Crystal  Symmetry  Case  Functional  Remark  Result
(010)-oriented Ga<sub>3</sub>NAsSb surface  Imm2, orthorhombic  d<sub>slab</sub> = 9.8 Å  SevenNet-0 (machine-learned potential)  -  surface energy σ 0.24 J m-2
rock-salt MgSe  -  point defect Sb<sub>Mg</sub>, site fraction 1/27  r²SCAN  -  net magnetic moment of the simulation cell (spin only) 0.983 Bohr magnetons; highest spin moment of any atom 0.322 Bohr magnetons
(10-10)-oriented intermetallic Pd<sub>5</sub>Ni surface  R32, rhombohedral  d<sub>slab</sub> = 5.4 Å  r²SCAN  -  surface energy σ 1.75 J m-2
RbCrSe<sub>2</sub> (rubidium chromium selenide)  R3m, rhombohedral  point defect Va<sub>Se</sub><sup>0</sup> (site 1 of 2), supercell of 28 atoms  r²SCAN  -  average outward displacement of the defect's nearest neighbors 0.170 Å; max. displacement of host atoms 0.170 Å
(001)-oriented intermetallic MgIn<sub>8</sub> surface  I4/mmm, tetragonal  d<sub>slab</sub> = 7.3 Å  r²SCAN  doubtful  density of states within about 0.2 eV of the Fermi energy 0.157 states/eV per atom
La4ZnCdAs8  I-42m  -  r²SCAN  -  mass density 6.405 g/cm3; mean nearest-neighbour (NN) spacing 2.780 Å; lattice parameter a 5.678 Å; lattice parameter c 21.44 Å; mean nearest-neighbour (NN) distance of zinc for a coordination number of 4 2.552 Å; mean nearest-neighbour (NN) distance of cadmium for a coordination number of 4 2.660 Å
KICl2  R-3m  neutral I interstitial, 28-atom cell, from the pure elements  r2SCAN+rVV10  doubtful: it includes the strain energy of another functional's geometry  formation enthalpy 0.30 eV
SnGeO<sub>3</sub>  P2<sub>1</sub>/c, monoclinic  two-dimensional crystal, layer count 1  DFT-LDA  -  E<sub>vac</sub> − E<sub>VBM</sub> 6.01 eV
intermetallic IrNi<sub>7</sub>  Fm-3m, cubic  point defect Ag<sub>Ni</sub> (next to 2 Ir and 10 Ni), site fraction 1/28  GGA-PBEsol  -  density of states within about 0.4 eV of the Fermi energy 1.553 states/eV per atom; spin polarization ratio near the Fermi energy -43.34 %; net magnetic moment of the simulation cell (spin only) 17.87 Bohr magnetons; highest spin moment of any atom 0.824 Bohr magnetons
Fr2LuAgBr6  I4/mmm  I substituting for Br, 1 in 18  r²SCAN  -  lattice parameter a 7.954 Å; lattice parameter c 11.32 Å; mean distance between the dopant and its 2 nearest neighbours 2.957 Å; atomic volume change ΔΩ/Ω<sub>0</sub> 1.434 %
Cd<sub>8</sub>Se<sub>3</sub>STe<sub>4</sub>  Pm, monoclinic  -  MACE-MPA-0 (machine-learned potential)  -  bulk modulus B 37 GPa
(100)-oriented Sc<sub>4</sub>AsTe<sub>3</sub> surface  I4/mmm, tetragonal  d<sub>slab</sub> = 5.7 Å  HSEsol  -  density of states within about 0.2 eV of the Fermi energy 0.543 states/eV per atom
YSc2Al3N6  P-3m1  -  revPBE0  -  theoretical maximum gap around the Fermi energy 1.772 eV; theoretical ε(lowest unoccupied) − ε(highest occupied) 1.772 eV
intermetallic FePtCu  Imm2, orthorhombic  -  HSE  doubtful: it includes the strain energy of another functional's geometry  ΔH<sub>f</sub> -0.32 eV/atom
Nb4RhPt3  P4/mmm  (110) surface, 7.9 Å film  GGA-PBEsol  -  E<sub>vac</sub> − E<sub>F</sub> 4.57 eV
CaHfSiO<sub>5</sub>  C2/c, monoclinic  point defect Ge<sub>Si</sub>, site fraction 1/4  HSE  -  theoretical maximum gap around the Fermi energy 6.368 eV; theoretical ε(lowest unoccupied) − ε(highest occupied) 6.368 eV
LaFeSi<sub>3</sub> (lanthanum iron silicide)  I4mm, tetragonal  (100) surface plane, d<sub>slab</sub> = 4.1 Å  HISS  doubtful: it includes the strain energy of another functional's geometry  surface energy σ 0.46 J m-2
intermetallic HfPtAl  P-62c, hexagonal  point defect Au<sub>Pt</sub> (9-fold site), site fraction 1/12  PET-OMat-S (machine-learned potential)  -  substitutional energy 1.53 eV
Ir<sub>2</sub>AuSi<sub>2</sub> (iridium gold silicide)  I4/mmm, tetragonal  (101) surface plane, d<sub>slab</sub> = 3.5 Å  r²SCAN  doubtful  density of states within about 0.2 eV of the Fermi energy 0.301 states/eV per atom
V<sub>3</sub>RuNi<sub>3</sub>Si<sub>5</sub> (vanadium ruthenium nickel silicide)  R3m, rhombohedral  point defect Ta<sub>V</sub> (site 2 of 3), site fraction 1/9  r2SCAN+rVV10  -  density of states within about 0.4 eV of the Fermi energy 0.450 states/eV per atom; spin polarization ratio near the Fermi energy 4.88 %; net magnetic moment of the simulation cell (spin only) 6.139 Bohr magnetons; highest spin moment of any atom 0.991 Bohr magnetons
(100)-oriented intermetallic PdAu<sub>4</sub>Ag<sub>3</sub> surface  I4/mmm, tetragonal  d<sub>slab</sub> = 6.1 Å  HSE12s  doubtful: it includes the strain energy of another functional's geometry  surface energy σ 0.96 J m-2
Ba<sub>2</sub>SnTe<sub>3</sub> (barium tin telluride)  P-3m1, trigonal  -  DFT-LDA  doubtful: it includes the strain energy of another functional's geometry  ΔH<sub>f</sub> -1.24 eV/atom
(110)-oriented intermetallic Mg<sub>5</sub>Sn<sub>2</sub> surface  Ibam, orthorhombic  d<sub>slab</sub> = 13.1 Å  HSE  -  theoretical band gap 0.00 eV
Y<sub>2</sub>Si<sub>2</sub>O<sub>7</sub>  P2<sub>1</sub>/m, monoclinic  point defect Br<sub>O</sub> (site 3 of 5), site fraction 1/28  rMS-RPBEl  -  net magnetic moment of the simulation cell (spin only) 1 Bohr magnetons; highest spin moment of any atom 0.144 Bohr magnetons